DFT results

## interstitial C hopping along the (011) twin boundary in C54-type TiSi2, a < b < c
PBEsol results
remark: not checked against measurements
[100] migration barrier: 1.08 eV
[01-1] migration barrier: 1.05 eV
migration barrier along the easiest direction, referenced to bulk: 0.11 eV
migration barrier in the easiest direction minus the bulk's, plus the segregation energy: -0.07 eV

## beta-Si3N4 (P63/m), B on Si's site next to Si on N's site, on the N site with 3 Si neighbours at a mean 1.73 Å, net spin 0 μB at charge 0 and 1 μB at charge -1
HSE06 results
remark: the same atoms are lower as another defect; one charge is never the lowest (negative U)
configuration-coordinate difference ΔQ between the q = 0 and q = -1 equilibrium geometries: 3.05 amu^½ Å
max. atomic displacement, 0/-1: 0.45 angstrom

## alpha-quartz silica (P3_221), oxygen divacancy (V_O–V_O), μ_tot(q = 0) = 0 μB, μ_tot(q = -1) = 1 μB, q = 0 in a metastable atomic configuration
HSE06 results
remark: such barriers missed their lab check, and real ones can be far lower
classical barrier to electron trapping by the defect in charge state 0, from configuration-coordinate curves: 0.03 eV
ΔE_b for e⁻ capture (Marcus), initial charge state 0: 0.02 eV

## 4H-SiC(0001) with a monolayer of H (one on each outermost Si atom), etch step (*C)Si(OH)3 + H2O(g) → *CH + Si(OH)4(g) (H2O breaking the last Si-C back bond; once the site has reacted with 2 H2O), simulation box with 0.98 nm² in-plane area
r²SCAN+rVV10 results
remark: on the hexagonally stacked one of this polytype's two terraces
Si-O distance at the transition state (a bond that the reaction forms): 2.01 Å
C-H distance at the transition state (a bond that the reaction forms): 3.07 Å
oxygen–hydrogen separation in the transition state for the bond that breaks: 0.98 angstrom
silicon–carbon separation in the transition state for the bond that breaks: 2.59 angstrom

## adsorbed Co(CO)4 on CoAl(110) (mixed Al/Co termination, 17.6 Co/nm² preadsorbed), slab area 0.91 × 10⁻¹⁴ cm² per cell
rev-vdW-DF2 results
remark: this method missed its lab check on clean surfaces; an adsorbed state may be short-lived; it may split as it lands
adsorption energy E_ads (negative = bound): -4.42 eV

## acetic acid adsorbed on AlN(10-10), with one NH2 on each top Al and one H on each top N, molecularly adsorbed at 1.08 per nm²
r²SCAN+rVV10 results
remark: not checked against measurements; at best metastable, as a reacted form is lower in r2SCAN+rVV10
adsorption energy (negative if bound): -0.69 eV

## gaseous CoCp(C2Me2)(CO), name: (2-butyne)(carbonyl)(cyclopentadienyl)cobalt
ωB97X-D3(BJ) results
min. Co-C distance (centre to ligand): 1.747 angstrom
longest centre–ligand distance r_max(Co–C): 2.105 angstrom
C-Co-C2Me2 angle: 93 degrees
C–Co–Cp bond angle: 134 deg
C2Me2-Co-Cp angle: 133 degrees

## tetragonal SrTiO3 (I4/mcm), Ir on Ti's site, charge +1, spin 1, about C1 symmetry, nucleus: O with 1 Ir at 1.89 Å, 1 Ti at 2.11 Å and 3 Sr at 2.68 to 2.79 Å, 1.89 Å from the atom with the most spin
r²SCAN on HSE06 geometries results
remark: some of the distortion may be the host's own; in a test radical the isotropic part was over 25% off the all-electron value
¹⁷O isotropic hyperfine coupling constant: -15.4 MHz
anisotropic ¹⁷O hyperfine coupling constant b (A∥ = a + 2b): 10.3 MHz